Simulation summary

The Ptᵢ defect in 4H-SiC (P6₃mc) (net spin 0 μB at charge 0 and 1 μB at charge -1) was studied in r2SCAN + one-dimensional multiphonon theory with HSE06 coupling (remark: such values missed their lab check badly, and real capture can be far faster), where its direct nonradiative multiphonon electron capture cross section at room temperature, initial charge state 0 equals 3.9e-15 cm².